Task: estimate the DFT (r2SCAN) result for SnGeSe₂ in P4/mmm.
Answer: bulk modulus 57 GPa

Task: estimate the PET-OMat-S (machine-learned potential) result for Al₆Cu₂NiPt in P3m1.
Answer: bulk modulus 119 GPa

Q: What does DFT (r2SCAN) give for YGeTaO₆ in P-31c (on the lattice of YTiTaO6)?
A: The bulk modulus is 154 GPa.

Q: What does MACE-MPA-0 (machine-learned potential) give for BiOsBa₂O₆ in R-3 (remark: doubtful: the cell is unstable against strain in DFT)?
A: The bulk modulus is 130 GPa.

Q: What does MACE-MPA-0 (machine-learned potential) give for CuIn2PtO6 in R3?
A: The bulk modulus is 146 GPa.

Task: estimate the MACE-MPA-0 (machine-learned potential) result for CuSr₂N₂O₈ in C2/m.
Answer: bulk modulus 57 GPa

Task: estimate the DFT (PBEsol) result for AlCrLa₂O₆ in P4/mmm (remark: not the ground state).
Answer: bulk modulus 207 GPa

Q: What does SevenNet-0 (machine-learned potential) give for AgCuNi₁₂Pd₂ in Cmmm?
A: The bulk modulus is 183 GPa.